Ge(100)-(2×1) with 0.5 ML SH and 0.5 ML H, one of each per dimer, every SH on the same side of the dimer row, reaction S-H* + SiMe3(NMe2) → S-SiMe3* + HNMe2 (first ligand exchange), A = 1.28 nm² per surface cell; RPBE//r2SCAN+rVV10 (remark: not checked against measurements); adsorption energy of the reactant before it reacts (negative values mean binding): 0.27 eV; reaction energy ΔE, separated reactants → separated products: -0.12 eV; product-complex energy relative to the separated reactants (products adsorbed, not yet desorbed): -0.05 eV; desorption energy E_des (gaseous product): -0.07 eV
H interstitial defect in amorphous InGaZnO4, cooling rate = 270 K/ps, averaged over O sites with 2 Ga + 1 Zn neighbours; r2SCAN meta-GGA (remark: a learned potential made the glass; not checked against measurements); ΔE relative to the O-site average, q = +1: 0.00 eV
Mo(110)-(2×1) with 0.5 ML of O in threefold hollow sites, Si atom (bonded to O and 3 C) of intact adsorbed SiMe3(OMe), at a coverage of 0.89/nm²; PBEsol ΔSCF on r2SCAN+rVV10 geometries (remark: its lab check passed, but had no case like this; at best metastable, as a reacted form is lower; the hole is probably overscreened in this small cell); Si 2p3/2 core-electron binding energy (CEBE) from E_F on a scale anchored to one measured line: 101.26 eV
near-interface regular Si–O bond, a-SiO2 on a-InGaZnO4, 0.1 Å into the amorphous InGaZnO4 from interface 2, total charge 0, reaction: Si-O + H2O → Si-OH + H-O; r2SCAN + harmonic transition-state theory (remark: one path at one site in one model; the products have a lower arrangement; only H's modes are counted, with one too many at the saddle; no tunnelling; not checked against measurements); k_r,H/k_r,D at 125 °C: 1.6; k_r,H/k_r,D at 400 °C: 1.3
TiN in Fm-3m, Ag migration by the vacancy mechanism, on N's site, paired with a vacancy of N; RPBE on r2SCAN geometries (remark: not checked against measurements; activation energies built on it missed their lab check); activation energy for migration in three dimensions: 3.15 eV; highest saddle-point energy for solute jumps, relative to the most stable solute–vacancy pair: 1.80 eV
C in Fd-3m, Sc on C's site; DD-RSH-CAM; shortest Sc–C bond length, q = +2: 1.82 Å; Sc dopant offset from the lattice site at q = +2: 0.47 Å; shortest Sc–C bond length, q = +1: 1.82 Å; Sc dopant offset from the lattice site at q = +1: 0.47 Å; shortest Sc–C bond length, q = 0: 1.84 Å; Sc dopant offset from the lattice site at q = 0: 0.40 Å
ScPtGa in Pnma, r2SCAN structure, axes b < a < c; HSE06 + Boltzmann transport with a constant mean free path (remark: not checked against measurements); three-axis-averaged transverse orbital Δρ/ρ(0) at Bℓ = 100 T nm (ℓ the mean free path): 2.4 %; three-axis-averaged transverse orbital Δρ/ρ(0) at Bℓ = 1000 T nm (ℓ the mean free path): 50 %; ordinary (orbital) longitudinal magnetoresistance averaged over three axes at a field–mean-free-path product of 100 T nm: 0.94 %; ordinary (orbital) longitudinal magnetoresistance averaged over three axes at a field–mean-free-path product of 1000 T nm: 15 %
clean Si(001)-(2×1) with one C substituted at the closest like top-layer site that is not bonded to the reaction site, reaction BH3(g) → BH2* + H* (dissociative adsorption) at the two atoms of one dimer (bare Si and bare Si), A = 2.36 nm² per surface cell; rev-vdW-DF2//r2SCAN+rVV10 (remark: r2SCAN+rVV10 missed its lab check on barriers); E_a from the adsorbed state: 0.06 eV; transition-state energy relative to the separated reactants: -1.91 eV; reverse activation barrier E_a(rev): 0.04 eV
the gas-phase reaction Hf(MeCp)2Me(OMe) → Hf(MeCp)2Me + OMe; PBE0-D3(BJ); d_reactant(Hf-O), leaving ligand: 1.934 Å; total Mayer-Wiberg bond order to the leaving ligand: 0.99; relaxed force constant of the bond that breaks: 313 N/m; q_Bader(LG), reactant (LG = leaving group): -0.66 e; electronic dissociation energy with fragments kept at their geometries in the reactant: 491 kJ/mol
thermal ALD of RuSi on Ru/Si-terminated CsCl-type RuSi(110) from RuCp2, then SiH3Cl, doses: 10 Pa for 2 s then 100 Pa for 10 s, with 5 s purges; a mean-field microkinetic model on RPBE//rev-vdW-DF2 (worse than guessing on published processes) (remark: this model missed its lab check; growth from the precursor alone may be false; the model has no sink for the precursor's carbon, so any that stays limits growth; some by-products' volatility is assumed; saturation is unsure, as dense layers rebuild the surface; no growth of RuSi; that may be false, as this functional puts deposition too far uphill); net GPC (Ru, 100 °C): 0.00 atoms/nm²; net GPC (Si, 100 °C): 0.00 atoms/nm²; net GPC (Ru, 200 °C): 0.00 atoms/nm²; net GPC (Si, 200 °C): 0.00 atoms/nm²; net GPC (Ru, 300 °C): 0.00 atoms/nm²; net GPC (Si, 300 °C): 0.00 atoms/nm²
SiMe2Cl2 adsorbed on bare Ru(0001), coverage 0.99 per nm², reacted: split into SiC2H6Cl (on Ru) and Cl (on Ru), 1 Si-Cl bond opened; r2SCAN+rVV10 (remark: this method missed its lab check; other products may be lower); ΔE_ads, reactive, from the gas phase (exothermic < 0): -2.76 eV
amorphous SiO2 with 4.1 OH per nm², reaction OH* + EtSH → SEt* + H2O (EtSH = ethanethiol), 1.45 nm² cell, gas at 10 Pa; transition-state theory on rev-vdW-DF2//r2SCAN+rVV10 (remark: this method missed its lab check on sticking probabilities; one patch of a glass that a learned potential made; the slab has a lower form); log10 of the net turnover frequency in s⁻¹ at 150 °C, neglecting competing reactions: -13.0; log10 of the net turnover frequency in s⁻¹ at 250 °C, neglecting competing reactions: -10.6; log10 of the net turnover frequency in s⁻¹ at 350 °C, neglecting competing reactions: -9.0; log10 of the net turnover frequency in s⁻¹ at 450 °C, neglecting competing reactions: -7.8
β-Si3N4 (0001) surface without adsorbates, C atom (bonded to 3 H and Si; one of 3 alike) of intact adsorbed SiMe3(NMe2), at a coverage of 0.67/nm²; r2SCAN ΔSCF on r2SCAN+rVV10 geometries (remark: not checked against measurements; the surface is metastable, as it has a lower form; at best metastable, as a reacted form is lower); C 1s BE shift referenced to C attached to 3 H and one Si in TMSDMA vapor: 0.51 eV; C 1s BE shift (initial-state only, vs. C bound to 3 H and Si in TMSDMA gas): 1.57 eV; final-state (relaxation) part of the C 1s binding-energy shift vs C bound to 3 H and one Si in gaseous (dimethylamino)trimethylsilane: -1.06 eV
a-ZrO2, reaction Zr-O + H2 → Zr-H + H-O of one molecule with one Zr-O bond, in the product state for one representative 2.02 Å Zr–O bond, attacked Zr initially coordinated by 7 O, leaving O by 3 Zr at 107° and 145° to that bond; r2SCAN+rVV10 (remark: a learned potential made the glass; other bonds change too; the attacked bond doesn't fully break); atoms-in-molecules (AIM) charge on the Zr undergoing attack: 2.62 e; Bader charge q(O) of the leaving atom: -1.33 e; Bader charge of the molecule's attacking hydrogen: -0.57 e; Bader effective charge of the H atom that undergoes transfer: 0.64 e
otherwise clean GaN(10-10), reaction H* + H* → H2(g) (recombinative desorption) at two bonded surface atoms (Ga-H and N-H), 1.32 nm² cell; HSE06-D3(BJ)//r2SCAN+rVV10 (remark: r2SCAN+rVV10 missed its lab check on barriers); forward activation energy: 2.53 eV; E_b,rev referenced to the adsorbed products: 0.69 eV
clean Si(001)-2×1, calculated in a cell of four dimers, reaction SiH2Cl2(g) → SiHCl2* + H* (dissociative adsorption) at the two atoms of one dimer (bare Si and bare Si), 1.18 nm² cell; transition-state theory on rev-vdW-DF2//r2SCAN+rVV10 (remark: r2SCAN+rVV10 missed its lab check on barriers; a barrierless path may exist); lg(r/s⁻¹) per free surface site, gas → TS, 1 Torr, 400 °C: 1.5; lg(r/s⁻¹) per free surface site, gas → TS, 1 Torr, 600 °C: 1.6; lg(r/s⁻¹) per free surface site, gas → TS, 1 Torr, 800 °C: 1.7; lg(r/s⁻¹) per free surface site, gas → TS, 1 Torr, 1000 °C: 1.8; log₁₀ of the first-order rate constant for reaction from the adsorbed state, in s⁻¹, at 400 °C: 9.8; log₁₀ of the first-order rate constant for reaction from the adsorbed state, in s⁻¹, at 600 °C: 10.4